At the DFT-r2SCAN level, Si4Ti3W (No. 25) (under 2 GPa pressure) shows a lattice constant a of 2.984 Å, a lattice constant b of 8.114 Å, a lattice constant c of 4.812 Å, a density of 6.267 g/cm³, a mean distance to the nearest neighbour of 2.609 Å and a shortest distance from W to its first shell of neighbours of 2.587 Å.